Computed values

underdense amorphous InGaZnO4 of density 5.24 g/cm³, Zn atom (bonded to 4 O; 3.21 Å from the defect) at interstitial H (charge -1; as H on metal; nearest metals Ga at 1.6 Å, Zn at 1.8 Å, Ga at 3.0 Å, Zn at 3.2 Å and Ga at 3.3 Å)
functional: HSE06 on r2SCAN geometries
remark: such values missed their lab check; a learned potential made the glass; usually not the lowest form at this charge
⁶⁷Zn NMR quadrupolar coupling parameter C_Q: -11.0 MHz